| Compound | Symmetry | Case | Method | a* − b* |
|---|---|---|---|---|
| C15 CaAl2 | #227 | - | r²SCAN | 17 |
| CaZn2Al2 | #139 | wavelength: 633, thickness: 10 | PBEsol | -9 |
| Li7Zn5Ge3 | #42 | - | r²SCAN | 25 |
| NaCaAl4 | F-43m | wavelength: 633, thickness: 10 | PBEsol | 11 |